PET-OMat-S (machine-learned potential) run on TaMnB2 in Amm2 finished: lowest optical phonon at the zone centre (negative if imaginary) = 202.1 cm⁻¹
PBEsol run on aluminium oxide in R-3, no. 148 finished: lowest optical phonon at the zone centre (negative if imaginary) = 277.3 cm⁻¹, mean electronic relative permittivity = 3.161, long-wavelength refractive index (mean over directions) = 1.778, birefringence (extraordinary less ordinary index) = -0.042; vs measured: Al2O3 (phase not stated): electronic permittivity 3.1 (from n squared), refractive index 1.76 (mean index), size of the birefringence 0.008
PBE+D3(BJ) run on ZrPtS4 in P2/m finished: lowest optical phonon at the zone centre (negative if imaginary) = -118.9 cm⁻¹
PBE+D3(BJ) run on TiPbN₂ in P3m1, no. 156 finished: lowest optical phonon at the zone centre (negative if imaginary) = 82.17 cm⁻¹
SevenNet-l3i5 (machine-learned potential) run on LaScAl2O6 in I-42m finished: lowest optical phonon at the zone centre (negative if imaginary) = -196.3 cm⁻¹
PBEsol run on L12 PdCu3 in Pm-3m, +1% biaxial strain in the (001) plane finished: lowest optical phonon at the zone centre (negative if imaginary) = 149.0 cm⁻¹
PBEsol run on GaLiCs₂H₄F₂ in C2/m, no. 12, ε_[001] = +2%, uniaxial finished: lowest optical phonon at the zone centre (negative if imaginary) = 47.63 cm⁻¹, mean electronic relative permittivity = 3.174, long-wavelength refractive index (mean over directions) = 1.782
PET-OMat-S (machine-learned potential) run on Cd3Zn3S5Se in P3m1 finished: lowest optical phonon at the zone centre (negative if imaginary) = 29.67 cm⁻¹
PBEsol run on AlGaInAs₃ in Cm, no. 8 finished: lowest optical phonon at the zone centre (negative if imaginary) = 60.48 cm⁻¹
PET-MAD-S 1.6+D3(BJ) (machine-learned potential) run on HgCd₄S₅ in Imm2, no. 44, +2% (001) biaxial strain finished: lowest optical phonon at the zone centre (negative if imaginary) = 26.12 cm⁻¹
MACE-MPA-0 (machine-learned potential) run on MgSiO3 in R32 finished: lowest optical phonon at the zone centre (negative if imaginary) = 203.9 cm⁻¹
LDA run on InAlPSb in R3m, -1% biaxial strain in the (0001) plane finished: lowest optical phonon at the zone centre (negative if imaginary) = 51.39 cm⁻¹
Stillinger-Weber (force field) run on ZnHgTe₂ in R3m, no. 160, +2.4% (0001) biaxial strain finished: lowest optical phonon at the zone centre (negative if imaginary) = 43.85 cm⁻¹
MACE-MPA-0 (machine-learned potential) run on AlNbN₂ in P-3m1, no. 164, -2.4% (0001) biaxial strain finished: lowest optical phonon at the zone centre (negative if imaginary) = 153.7 cm⁻¹
MACE-MPA-0 (machine-learned potential) run on zinc-blende gallium(III) arsenide in F-43m, no. 216, (001) biaxial strain, ε∥ = -3%, ε⊥ = 0 finished: lowest optical phonon at the zone centre (negative if imaginary) = 266.1 cm⁻¹
PET-OMat-S (machine-learned potential) run on Al₂FeLaO₆ in I-42m, no. 121 (remark: not the ground state) finished: lowest optical phonon at the zone centre (negative if imaginary) = -220.4 cm⁻¹